Calculated properties

Q: What does r²SCAN give for the C(N) defect (site 6 of 7) in Hf2Ti2Cr3N7 (#160) (dopant: C, 4.76%) (remark: doubtful)?
A: The lattice parameter a is 3.075 Å, the lattice parameter c is 50.76 Å, the ⟨d⟩ from the doped site to its 6 NNs is 2.107 Å and the atomic volume change ΔΩ/Ω_0 is 0.341 %.